First-principles data

Compound & Symmetry & System & Functional & Remark & E_f [eV] \\
\hline
rhombohedral ZnMn3O7 & R-3, #148 & neutral Mn self-interstitial (Mn_i), 44-atom simulation cell, with respect to the elemental phases & mBEEF & not the ground state; doubtful: it includes the strain energy of another functional's geometry & -1.3 \\
cubic LaFe4Cu3O12 & Im-3, #204 & neutral La on the Cu site (La_Cu), 40-atom simulation cell, with respect to the elemental phases & GGA-PBEsol & doubtful & -5.0 \\
monoclinic WTiSiGe3 & C2, #5 & neutral Si on the Ge site (Si_Ge) (next to 7 Ge, 2 Si, 2 Ti and 3 W), 36-atom simulation cell, with respect to the elemental phases & r²SCAN & - & -0.4 \\
monoclinic ordered Ga0.375Al0.625As & Pm, #6 & neutral As vacancy (V_As) (site 5 of 8), 64-atom simulation cell, with respect to the elemental phases & LDA & doubtful: it includes the strain energy of another functional's geometry & 4.1 \\
hexagonal Ca2RhIn3 & P63/mmc, #194 & neutral In self-interstitial (In_i), 36-atom simulation cell, with respect to the elemental phases & HSE & doubtful: it includes the strain energy of another functional's geometry & 1.6 \\
Al3As2Sb & Pm & neutral Sb vacancy (site 1 of 2), 48-atom cell, from the pure elements & r²SCAN & - & 3.4 \\
orthorhombic Ba2Au3Cu & Fmmm, #69 & neutral Au vacancy (V_Au) (site 1 of 2), 36-atom simulation cell, with respect to the elemental phases & GGA-PBEsol & - & 1.2 \\
orthorhombic Pd14CuBi & Amm2, #38 & neutral Pd vacancy (V_Pd) (site 3 of 7), 32-atom simulation cell, with respect to the elemental phases & MACE-MPA-0 (machine-learned potential) & - & 1.1 \\
Ca2PdZn7 & P-4m2 & neutral Pd-on-Zn antisite (site 1 of 5), 30-atom cell, from the pure elements & PET-OMat-S (machine-learned potential) & - & -0.8 \\
triclinic Sr3Pd3Si & P-1, #2 & neutral Pd vacancy (V_Pd) (next to 3 Si), 28-atom simulation cell, with respect to the elemental phases & AM05 & doubtful: it includes the strain energy of another functional's geometry & 2.1 \\
monoclinic Mg4SnSiO8 & C2/m, #12 & neutral Si self-interstitial (Si_i), 28-atom simulation cell, with respect to the elemental phases & r²SCAN & - & 4.6 \\
rhombohedral Sc3Al3WO12 & R3, #146 & neutral Al vacancy (V_Al), 38-atom simulation cell, with respect to the elemental phases & GAM & doubtful: it includes the strain energy of another functional's geometry & 7.9 \\